When an O atom (bonded to 2 In and 2 Zn; 2.93 Å from the defect) at an O vacancy holding one H (charge +1; as H on metal; the missing O was bonded to 2 In and 1 Ga; nearest metals In at 2.1 Å, In at 2.2 Å, Ga at 2.9 Å, Zn at 3.8 Å and Zn at 4.1 Å) in low-density non-crystalline InGaZnO4 (mass density 5.53 g/cm³) is calculated with r²SCAN (remark: not checked against measurements; a learned potential made the glass; without the cell's charged background, about 0.2 eV higher per unit of positive charge; with the core hole its sign may differ), the initial-state O 1s core-level binding energy shift relative to the O average in the defect-free film is -0.11 eV and the initial-state oxygen 1s core-electron binding energy minus that of the same atom without the defect is 0.06 eV.

We ran r²SCAN on an O atom (bonded to 2 In and 1 Zn; to 2 In and 2 Zn without the defect; 3.47 Å from the defect) at interstitial H (charge -1; as a hydroxyl; nearest metals Ga at 2.4 Å, Zn at 2.5 Å, Zn at 2.5 Å, Zn at 2.7 Å and Ga at 2.7 Å) in amorphous 1:3:2 indium-gallium-zinc oxide (remark: not checked against measurements; a learned potential made the glass; metals trap two of the electrons, and in HSE06 such forms are almost never as stable as charge +1; includes a lasting rearrangement of the glass; without the cell's charged background, about 0.2 eV higher per unit of positive charge; with the core hole its sign may differ) and found that its initial-state O 1s core-level binding energy shift relative to the O average in the defect-free film is -0.56 eV and its initial-state oxygen 1s core-electron binding energy minus that of the same atom without the defect is -0.72 eV.